Calculated properties

HSE03 predicts that a Ti$_{\mathrm{Zr}}$ center (site 2 of 3) in Al$_{2}$W$_{3}$Zr$_{3}$C$_{4}$ [P3m1, trigonal] (1 of 12 replaced) has an average DOS within approximately ±0.4 eV of the Fermi level of 0.354 states/eV per atom.

r²SCAN+rVV10 predicts that a neutral Fe-on-Mo antisite in CsFeMo2O8 [P-3] (36-atom cell, from the pure elements) (remark: not the ground state; doubtful: it includes the strain energy of another functional's geometry) has an energy of formation of 5.46 eV.

DD-RSH-CAM predicts that a S$_{\mathrm{Cl}}$ center in rhombohedral yttrium oxide chloride (1 of 8 replaced) (remark: doubtful: differences from other cells or methods may come from unequal k-meshes, smearings or other settings) has a largest atomic spin magnetic moment of 0.517 μB.

DFT-PBEsol gives Ga$_{2}$Pd$_{2}$LaBa [P$\bar{3}$m1, trigonal] a V/N of 23.8 Å^3/atom.

DFT-PBEsol predicts that a neutral V$_{\mathrm{Ti}}$ center in TiSc$_{3}$N$_{4}$ [Cmmm, orthorhombic] (32-atom supercell) has an average DOS within approximately ±0.4 eV of the Fermi level of 0.051 states/eV per atom.

BEEF-vdW gives a (11-20) film of Sr2AsI (about 9 Å thick (on the ordered crystal's own axes), with P for the outermost As) an ionization potential of 3.69 eV.

DFT (LDA) gives a C$_{\mathrm{O}}$ center (6-fold site) in barium zirconium oxide [I4/mcm, tetragonal] (1 of 24 replaced) a cell spin magnetic moment of 2 μB and a largest atomic spin magnetic moment of 1.448 μB.

DFT-PBEsol predicts that a W$_{\mathrm{Ta}}$ center in CoRuTaTi [Pmmm, orthorhombic] (1 of 8 replaced) has a substitution energy E$_{sub}$ of 1.01 eV.

DFT-PBEsol gives the (100) surface of HoRu2Ge2 [I4/mmm] (4.2 Å film) (remark: doubtful) an average DOS within approximately ±0.2 eV of the Fermi level of 1.451 states/eV per atom and a DOS spin polarization near E$_{F}$ of -31.79 %.

DFT-HSE06 gives a (010) slab of Mo$_{2}$VNbB$_{4}$ [Amm2, orthorhombic] (thickness t = 4.7 Å) an electron work function of 4.12 eV.

DFT (LDA) predicts that Ba$_{4}$AsSe$_{2}$ [Cmcm, orthorhombic] (remark: doubtful: it includes the strain energy of another functional's geometry) has an E$_{f}$ of -1.62 eV/atom.

DFT-PBEsol gives a neutral P$_{\mathrm{i}}$ center in ZnY$_{8}$P$_{3}$Te$_{4}$ [R$\bar{3}$m, rhombohedral] (32-atom supercell) an average DOS within approximately ±0.4 eV of the Fermi level of 0.415 states/eV per atom.

DFT-r2SCAN gives Li$_{2}$KSbSe$_{4}$ [I$\bar{4}$2m, tetragonal] a lattice parameter a of 7.053 Å and a c-axis lattice parameter of 8.840 Å.

DFT (LDA) gives a (010) slab of AlGa$_{2}$AsSe$_{3}$ [Cm, monoclinic] (thickness t = 7.7 Å) (remark: doubtful: the cells may differ in a second way, such as a distortion that only some of them made, so their differences needn't come from the stated change) an ionization potential of 5.90 eV.

DFT-r2SCAN gives Al$_{10}$Co$_{2}$NbTi [I4/mmm, tetragonal] a crystallographic density D$_{x}$ of 4.154 g/cm^3, a mean NN distance of 2.514 Å, a lattice parameter a of 5.702 Å, a c-axis lattice parameter of 13.00 Å, a mean bond length at the Nb site for 12-fold coordination of 2.824 Å and a mean bond length at the Ti site for 12-fold coordination of 2.818 Å.

PBEsol+DMFT predicts that a C$_{\mathrm{O}}$ center in NiTeO$_{2}$ [R$\bar{3}$m, rhombohedral] (1 of 16 replaced) has a largest paramagnetic-state d-shell local moment at long times of 1.855 μB and a max. d-shell μ$_{inst}$ of 1.896 μB.